Simulation summary

r²SCAN+rVV10 run on OH-terminated α-cristobalite SiO2(101), 4.9 single SiOH/nm², reaction O-Co(C5H5)* + NH3 → O-Co(NH2)* + CpH (co-reactant's ligand exchange; following O-H* + CoCp2 → O-Co(C5H5)* + CpH; the grafted Co is bonded to one O and one OH of the surface), 1.63 nm² cell (remark: not checked against measurements; its electronic state is in doubt; the reference surface isn't in its lowest form) finished: adsorption energy before reaction (negative if bound) = -1.42 eV, reaction energy (from the separated reactants to the separated products) = 1.14 eV, reaction energy (from the separated reactants to the separated products, at the best site found) = 0.68 eV, reaction energy (from the separated reactants to the adsorbed products, before desorption) = -0.10 eV